First-principles data

Within HSE06 hybrid DFT, Y on the Hf site neighboring Li in an interstitial position in baddeleyite-type HfO2 (charge +1, spin 1/2, about C1 symmetry, nucleus: Hf with 7 O at 2.03 to 2.23 Å, 2.23 Å from the atom with the most spin) (remark: a lower, rearranged state exists) is found to have a Voronoi atomic spin population ρ of -0.011 electrons, a p-orbital spin population in the atom's PAW sphere of -0.001 electrons and a d-projected spin magnetization within the atom's PAW sphere of -0.011 electrons.
P on the C site neighboring vanadium on the Si site in 4H-SiC (4H polytype, charge 0, spin 1, on the quasi-cubic site of C and the quasi-cubic site of Si, about C3v symmetry, nucleus: Si with 4 C at 1.84 to 1.93 Å, 2.69 Å from the atom with the most spin, mean of 3 alike) was studied in r²SCAN on HSE06 geometries, where its Voronoi atomic spin population ρ equals 0.021 electrons.
Nb on the Ga site in β-Ga2O3 (C2/m, #12) (charge +1, spin 1/2, on the Ga site with 6 O at a mean 2.00 Å, about Cs symmetry, nucleus: Nb with 6 O at 1.97 to 2.14 Å, part of the defect and with the most spin) was studied in r²SCAN on HSE06 geometries, where its Voronoi atomic spin population ρ equals 0.772 electrons.
F on the O site neighboring Ti on the Zr site in m-ZrO2 (charge -1, spin 1, on the O site with 3 Zr at a mean 2.09 Å, about C1 symmetry, nucleus: F with 2 Zr at 2.15 to 2.26 Å and 1 Ti at 2.20 Å, part of the defect, 2.2 Å from the atom with the most spin) was studied in HSE06 hybrid DFT, where its Voronoi atomic spin population ρ equals 0.022 electrons and its p-orbital spin population in the atom's PAW sphere equals 0.002 electrons.
Within r²SCAN on HSE06 geometries, Ga on the Hf site neighboring W on the Hf site in HfZrO4 (Pc, #7) (polar orthorhombic phase, Hf and Zr in alternate (001) planes, charge 0, spin 1/2, about C1 symmetry, nucleus: W with 7 O at 1.89 to 2.28 Å, part of the defect and with the most spin) is found to have a Voronoi atomic spin population ρ of 0.732 electrons.
Within r²SCAN on HSE06 geometries, Ge on the P site in InP (charge 0, spin 1/2, about C1 symmetry, nucleus: P with 4 In at 2.55 to 2.57 Å, 4.25 Å from the atom with the most spin) (remark: sensitive to the k-mesh) is found to have a Voronoi atomic spin population ρ of 0.043 electrons.
Ca on Al's site next to Hf on Al's site in alpha-Al2O3 (R-3c) (charge +2, spin 1, about C1 symmetry, nucleus: Hf with 6 O at 2.00 to 2.08 Å, part of the defect, 5.36 Å from the atom with the most spin) was studied in HSE06 hybrid DFT, where its Voronoi atomic spin population ρ equals 0.000 electrons.
Within r²SCAN on HSE06 geometries, Ti on the Y site in C-type Y2O3 (charge +2, spin 1/2, on the Y site with 6 O at a mean 2.28 Å, about C1 symmetry, nucleus: O with 4 Y at 2.21 to 2.38 Å, 2.75 Å from the atom with the most spin) is found to have a Voronoi atomic spin population ρ of 0.111 electrons.